Simulation summary

Task: estimate the DFT-r2SCAN result for Mn₂Sc₂S₅ in P2/m.
Answer: largest atom-resolved magnetic moment 4.33 μB, magnetization 0.00 T and energetic preference for ferromagnetism over the lowest-lying alternative ordering -50 meV per magnetic atom

Q: What does DFT-r2SCAN give for Ba₁₀Mo₁₀O₂₉ in P4/m?
A: The largest atom-resolved magnetic moment is 1.00 μB, the magnetization is 0.00 T and the abs((N_↑ − N_↓)/(N_↑ + N_↓)) at E_F is 0.00 %.

Q: What does r2SCAN+rVV10 give for SnVO3F in Pmn21 (remark: the magnetic order is undecided)?
A: The largest atom-resolved magnetic moment is 1.48 μB and the magnetization is 0.34 T.

Q: What does r2SCAN+rVV10 give for GeIrF₈ in P2₁2₁2?
A: The largest atom-resolved magnetic moment is 0.83 μB, the magnetization is 0.00 T and the energetic preference for ferromagnetism over the lowest-lying alternative ordering is -3 meV per magnetic atom.

Task: estimate the DFT-HSE06 result for K₂OsNbO₆ in Fm3̄m.
Answer: largest atom-resolved magnetic moment 1.30 μB, magnetization 0.00 T and energetic preference for ferromagnetism over the lowest-lying alternative ordering -169 meV per magnetic atom

Q: What does DFT-r2SCAN give for Fe₆CoRh₄Ga in Pmmm?
A: The largest atom-resolved magnetic moment is 3.31 μB, the magnetization is 1.77 T, the abs((N_↑ − N_↓)/(N_↑ + N_↓)) at E_F is 0.00 % and the energetic preference for ferromagnetism over the lowest-lying alternative ordering is 117.5 meV per magnetic atom.

Task: estimate the r2SCAN+U result for Sr2CoPdO4 in I4/mmm.
Answer: largest atom-resolved magnetic moment 2.43 μB, magnetization 0.00 T and energetic preference for ferromagnetism over the lowest-lying alternative ordering -33 meV per magnetic atom

Q: What does DFT-r2SCAN give for ZnMnO₂ in I4̄2d?
A: The largest atom-resolved magnetic moment is 3.90 μB, the magnetization is 0.00 T and the energetic preference for ferromagnetism over the lowest-lying alternative ordering is -151 meV per magnetic atom.

Q: What does DFT-r2SCAN give for MgMn₃Ni₄ in P4/mmm (remark: the magnetic order is undecided)?
A: The largest atom-resolved magnetic moment is 3.73 μB, the magnetization is 0.00 T, the abs((N_↑ − N_↓)/(N_↑ + N_↓)) at E_F is 0.00 % and the energetic preference for ferromagnetism over the lowest-lying alternative ordering is -3 meV per magnetic atom.

Q: What does DFT-r2SCAN give for TaMn₂C₂ in R3̄m?
A: The largest atom-resolved magnetic moment is 2.39 μB, the magnetization is 1.04 T, the abs((N_↑ − N_↓)/(N_↑ + N_↓)) at E_F is 1 % and the energetic preference for ferromagnetism over the lowest-lying alternative ordering is 6 meV per magnetic atom.

Task: estimate the r2SCAN+D4 result for FeVS₂Cl₂ in Cc.
Answer: largest atom-resolved magnetic moment 3.49 μB, magnetization 0.00 T and energetic preference for ferromagnetism over the lowest-lying alternative ordering -134 meV per magnetic atom

Q: What does DFT-r2SCAN give for Mg₄Co₅Ru₃ in P6̄m2?
A: The largest atom-resolved magnetic moment is 1.87 μB, the magnetization is 0.58 T, the abs((N_↑ − N_↓)/(N_↑ + N_↓)) at E_F is 43 % and the energetic preference for ferromagnetism over the lowest-lying alternative ordering is 8 meV per magnetic atom.